{"compound": "the reaction Al(CH3)2Cl* → Al(CH3)2* + Cl* on Al-terminated Al3Ta(110) precovered with 7.2 Br per nm²", "system": "1.4 nm² cell", "method": "r²SCAN+rVV10//rev-vdW-DF2", "remark": "the same calculation in rev-vdW-DF2 missed its lab check on clean surfaces' barriers; the layer has a lower arrangement that the search missed; the surface itself rearranges; counts from the reactant's rearranged layer; may include a further rebuilding of the surface; any barrier to entering the layer is left out", "apparent activation barrier, referenced to the gas-phase reactant [eV]": 0.06}
{"compound": "the reaction (CH3)2NNH2* → CH3N(CH2)NH2* + H* on Ir(111) precovered with 1.9 (MeCp) per nm²", "system": "1.61 nm² cell", "method": "RPBE//rev-vdW-DF2", "remark": "any barrier to entering the layer is left out", "apparent activation barrier, referenced to the gas-phase reactant [eV]": 1.11}
{"compound": "HCHO* → CH2* + O* on Mo(110) precovered with 12.5 CO/nm²", "system": "supercell area of 1.12 nm²", "method": "rev-vdW-DF2", "remark": "this method missed its lab check on clean surfaces' barriers; any barrier to entering the layer is left out", "apparent activation barrier, referenced to the gas-phase reactant [eV]": -0.08}
{"compound": "dissociation of RhH(PF3)4* into RhH(PF3)3* and PF3* on the Rh(111) surface precovered with PF3 at 1.9 nm⁻²", "system": "supercell area of 1.57 nm²", "method": "RPBE//rev-vdW-DF2", "remark": "the top lies below the separated reactants or products", "apparent activation barrier, referenced to the gas-phase reactant [eV]": 1.05}
{"compound": "SiCl4* → SiCl3* + Cl* on Co/Si-terminated CoSi(100) with 0.6 iPr-dad per nm²", "system": "1.56 nm² cell, iPr-dad: 1,4-diisopropyl-1,4-diazabutadiene", "method": "rev-vdW-DF2", "remark": "this method missed its lab check on clean surfaces' barriers; any barrier to entering the layer is left out; DFT didn't follow the whole path", "apparent activation barrier, referenced to the gas-phase reactant [eV]": -0.42}
{"compound": "N2H4* → NH2NH* + H* on Ru(10-15) precovered with 1.2 dmpd nm⁻²", "system": "1.69 nm² cell, dmpd: 2,4-dimethylpentadienyl", "method": "optB88-vdW//rev-vdW-DF2", "remark": "the same calculation in rev-vdW-DF2 missed its lab check on clean surfaces' barriers; any barrier to entering the layer is left out", "apparent activation barrier, referenced to the gas-phase reactant [eV]": -1.10}
{"compound": "Co(CH2CHCH2)(CO)3* dissociation to Co(CH2CHCH2)(CO)2* and CO* on the Si-terminated CoSi2(111) surface at a precoverage of 8.1 H nm⁻²", "system": "supercell area of 1.49 nm²", "method": "RPBE//rev-vdW-DF2", "remark": "the layer has a lower arrangement that the search missed; any barrier to entering the layer is left out", "apparent activation barrier, referenced to the gas-phase reactant [eV]": 0.59}
{"compound": "fragmentation of surface-bound Nb(CH3)3Cl2 into surface-bound Nb(CH3)2Cl2 and CH3 on silicon-terminated NbSi2(10-12) with 13.7 predeposited silicon atoms per square nanometer", "system": "supercell area of 1.53 nm²", "method": "RPBE//rev-vdW-DF2", "remark": "the layer has a lower arrangement that the search missed; the barrier may be too high, as the path starts above the reactants' lowest state", "apparent activation barrier, referenced to the gas-phase reactant [eV]": 1.38, "ΔEa,app (covered − clean), with gas-phase reference states [eV]": 0.82}
{"compound": "SiH3Cl* → SiH2Cl* + H* on a RuSi(110) slab (CsCl type, Ru/Si-terminated) with a preadsorbed O coverage of 13.4 nm⁻²", "system": "supercell area of 0.97 nm²", "method": "RPBE//rev-vdW-DF2", "remark": "the layer has a lower arrangement that the search missed; the surface itself rearranges; counts from the reactant's rearranged layer; may include a further rebuilding of the surface", "apparent activation barrier, referenced to the gas-phase reactant [eV]": 2.37}
{"compound": "decomposition of WOF4* to WOF3* + F* over silicon-terminated tetragonal WSi2(112) with preadsorbed chlorine (6.4 atoms/nm²)", "system": "supercell area of 1.24 nm²", "method": "optB88-vdW//rev-vdW-DF2", "remark": "the same calculation in rev-vdW-DF2 missed its lab check on clean surfaces' barriers; the layer has a lower arrangement that the search missed; the surface itself rearranges; may include a further rebuilding of the surface", "apparent activation barrier, referenced to the gas-phase reactant [eV]": 0.06}
{"compound": "decomposition of SiHCl3* to SiHCl2* + Cl* over silicon-terminated TaSi2(10-12) with preadsorbed bromine (7.9 atoms/nm²)", "system": "supercell area of 1.53 nm²", "method": "rev-vdW-DF2", "remark": "this method missed its lab check on clean surfaces' barriers; the layer has a lower arrangement that the search missed; the surface itself rearranges; the layer rearranges into a higher form than its reference, and a lower one may exist; may include a further rebuilding of the surface; only an estimate, as no saddle converged", "apparent activation barrier, referenced to the gas-phase reactant [eV]": 2.13}
{"compound": "SiH3CH3* → SiH2CH3* + H* on Mo3Si(110), Si-terminated, 3.7 PF3 nm⁻² precoverage", "system": "supercell area of 1.35 nm²", "method": "RPBE//rev-vdW-DF2", "remark": "the saddle has no imaginary mode on a rigid slab; the layer rearranges into a higher form than its reference, and a lower one may exist", "apparent activation barrier, referenced to the gas-phase reactant [eV]": 0.21, "ΔEa,app (covered − clean), with gas-phase reference states [eV]": 0.65}